When an O atom (in C4H10O3P; bonded to H and P; donating an H bond to O) of reacted BuPO3H2 (split into C4H10O3P (on Mo) and H (on O)) on O(2×1)/Mo(110) with threefold-hollow adsorption at θ_O = 0.5 (surface coverage 0.55 nm⁻²) is calculated with RPBE ΔSCF on r2SCAN+rVV10 geometries (remark: not checked against measurements; other products may be lower), the core-level O 1s binding-energy shift (relative to O bonded to H and P in gaseous BuPO3H2, after adding the adsorbate-free surface's work function) is -1.06 eV.

We ran PBEsol on r2SCAN+rVV10 geometries on a free-standing (001) film of 6 cation layers cut from monoclinic (P21/c) ZrO2 (2×1 cell, bare, doped with 1 Ti for Zr per 54 Å² cell, dopants in the second cation layer) (remark: not checked against measurements) and found that its solution energy (taking up rutile TiO2 and giving off monoclinic ZrO2) is 0.078 eV per Ti and its change on doping in the vacuum-level step (face near the dopants minus far face) is 0.02 eV.

We ran LAK on r2SCAN geometries on an O atom (bonded to 2 In and 2 Zn at 1.97 to 2.18 Å) in amorphous indium-zinc oxide (2:1 In:Zn) (defect-free quenched configuration #6) (remark: such values missed their lab check; a learned potential made the glass) and found that its quadrupole coupling C_Q of ¹⁷O is -2.26 MHz.

When the gas-phase conversion of Al(CH3)I2 to AlI3 via protonolysis by HI with release of CH4 is calculated with ωB97X-D3(BJ), the activation entropy at 298 K and 1 bar (from separated reactants, singlet path) is -158.7 J/(mol K) and the zero-point contribution to the activation enthalpy (from separated reactants, singlet path) is 0.9 kJ/mol.

When N on O's site next to N on O's site in monoclinic HfO2 [P21/c] (on the O site with 3 Hf neighbours at a mean 2.08 Å and the O site with 3 Hf neighbours at a mean 2.08 Å, net spin 1 μB at charge +1 and 0 μB at charge 0) is calculated with r2SCAN (remark: it has rearranged away from the named sites; one charge is never the lowest (negative U); this method missed its lab check), the transition level above valence band (+1/0) is 2.17 eV and the transition level below conduction band (+1/0) is 2.42 eV.

We ran rev-vdW-DF2 on the decomposition of adsorbed SiCl2F2 to adsorbed SiClF2 and adsorbed Cl on silicon-terminated HfSi(210) (indexed with b < c < a) (remark: this method missed its lab check; DFT didn't follow the whole path) and found that its activation barrier from the adsorbed reactant is 0.35 eV and its energy of the transition state relative to the gas-phase reactant is -0.20 eV.

When the etch step (*N)2(*NH)Si(NH2) + HF(g) → (*N)(*NH)SiF(NH2) + *NH (HF breaking the Si-N back bond (to *N), with a neighbouring group of the surface as the proton's relay) on a-Si3N4 surface model with 4.3 NH2 sites and 4.3 NH sites per nm² (initial d(Si-N) = 1.71, 1.71, 1.81, 1.85 Å at the reacting Si, 1.85 Å bond broken, cell area 1.16 nm²) is calculated with rev-vdW-DF2//r2SCAN+rVV10 (remark: r2SCAN+rVV10 missed its lab check on barriers; a higher saddle may lie on the way; its edge-sharing tetrahedra may be unusually reactive; one patch of a glass that a learned potential made; one site of one small amorphous model; the saddle covers only a later part of the step; the saddle covers only part of the step; the surface is metastable, as it has a lower form), the reverse barrier is 1.85 eV.

We ran r2SCAN+rVV10 on an isolated Pb adatom on H-covered Si(111) (H bound 1:1 to the top-layer Si atoms) and found that its distance to the nearest H atom (at the easiest hop's saddle) is 2.43 Å, its height above the clean surface's outermost atom (at the easiest hop's saddle) is 0.93 Å, its Bader charge (at the easiest hop's saddle) is 0.26 e and its magnitude of its Hirshfeld spin moment (at the easiest hop's saddle) is 1.22 μB.

When the reaction Ru(C6H6)(chd)* → Ru(C6H6)* + chd* on Ru(0001) precovered with 7.5 CO per nm² (1.59 nm² cell, chd: 1,3-cyclohexadiene) is calculated with optB88-vdW//rev-vdW-DF2 (remark: the same calculation in rev-vdW-DF2 missed its lab check on clean surfaces' barriers; the barrier may be too high, as the path starts above the reactants' lowest state; the path may rise further; any barrier to entering the layer is left out; only an estimate, as no saddle converged), the energy of the transition state relative to the gas-phase reactant is 0.40 eV.

We ran r2SCAN+rVV10 on HfO2 (polar orthorhombic Pca2₁) doped with Gd on 12.5% of the cation sublattice and charge-balanced by vacancies on 3.12% of O sites (in-plane lattice fixed to the polar phase's (001) plane at 0% biaxial strain, most stable orientation of this phase, one Hf28Gd4O62 special quasirandom structure) and found that its mean Bader charge of Gd is 2.21 e, its mean Bader charge of Hf is 2.72 e and its mean Bader charge of O is -1.37 e.

We ran harmonic transition-state theory on r2SCAN+rVV10//rev-vdW-DF2 on the reaction Sc(Me-amd)(Cp)* → Sc(Cp)* + Me-amd* on Sc/Si-terminated ScSi(010) (axes c < a < b) (Me-amd: N,N'-dimethylacetamidinate) (remark: the same calculation in rev-vdW-DF2 missed its lab check on barriers) and found that its log10 of the forward rate constant in s⁻¹ (200 °C) is -6.8, its log10 of the forward rate constant in s⁻¹ (300 °C) is -3.3, its log10 of the forward rate constant in s⁻¹ (400 °C) is -0.8 and its log10 of the backward rate constant in s⁻¹ (300 °C, per site at unit coverages) is 7.1.

We ran ωB97M-V//r2SCAN+rVV10 with a CCSD(T) cluster correction on the reaction O-Sb(NMe2)2* + H2S → O-Sb(NMe2)(SH)* + HNMe2 (co-reactant's ligand exchange; following O-H* + Sb(NMe2)3 → O-Sb(NMe2)2* + HNMe2; the grafted Sb is bonded to one O of the surface) on α-cristobalite SiO2(101) with single silanols (one OH per surface Si) at 4.9 per nm² (in-plane supercell area 1.63 nm²) (remark: r2SCAN+rVV10 missed its lab check on barriers) and found that its activation barrier (from the adsorbed state) is 0.41 eV, its transition-state energy (relative to the separated reactants) is 0.03 eV, its reverse barrier (from the adsorbed products) is 0.78 eV and its overall barrier (largest rise from any state to a later one, desorption included) is 0.41 eV.

When a surface Co atom (bonded to 9 Co, and to W of the adsorbate; 0.2 Å below the adsorbate-free surface's top heavy atom) beside reacted WCl6 (split into Cl4W (on Co) and 2 × Cl (on Co)) on bare Co(0001) slab (surface coverage 1.19 nm⁻²) is calculated with PBEsol ΔSCF on r2SCAN+rVV10 geometries (remark: its lab check passed, but had no case like this; other products may be lower; about the mean of a spin-split line), the core-level Co 2p3/2 binding-energy shift (relative to the substrate's own line) is 0.33 eV.

When an O atom (bonded to 2 Ga and 1 Zn; 3.96 Å from the defect) (the higher in coupling of 2 such) at interstitial H (charge -1; as a hydroxyl; nearest metals Ga at 2.5 Å, Zn at 2.5 Å, In at 3.0 Å, In at 3.0 Å and Ga at 3.0 Å) in amorphous In-Ga-Zn oxide (In:Ga:Zn = 1:3:6) is calculated with HSE06 on r2SCAN geometries (remark: such values missed their lab check; a learned potential made the glass; it may ionize in a larger cell; metals trap two of the electrons, and in HSE06 such forms are almost never as stable as charge +1), the quadrupole coupling C_Q of ¹⁷O is 5.61 MHz.

We ran LC-ωPBE-D3(BJ)/SMD//B3LYP-D4 on the aqueous cleavage of the Si-F bond of Si(OH)3-F by OH⁻ (4 further explicit waters, etchant at 1 mol/L, associative path) (remark: this method missed its lab check) and found that its Gibbs energy of the reactant complex relative to the separated reactants (25 °C) is -19.0 kJ/mol, its Gibbs energy of the first transition state relative to the separated reactants (Si-O forms and 2 H transfers, 25 °C) is 25.2 kJ/mol, its Gibbs energy of the intermediate relative to the separated reactants (adduct, 25 °C) is -16.8 kJ/mol, its Gibbs energy of the second transition state relative to the separated reactants (Si-F breaks, 25 °C) is -2.5 kJ/mol and its Gibbs energy of the product complex relative to the separated reactants (25 °C) is -38.3 kJ/mol.

We ran r2SCAN on substitutional Mn on Ti sites at the (113) twin boundary of C54-TiSi2 (most stable site, solute coverage 1 atom/0.72 nm², axes ordered a < b < c) and found that its shortest Mn-Si distance from the solute is 2.33 Å, its shortest Mn-Ti distance from the solute is 3.07 Å, its Bader charge of the Mn solute is 0.07 e, its Hirshfeld magnetic moment of the Mn solute is 1.64 μB and its Voronoi volume of the Mn solute is 13.0 Å³.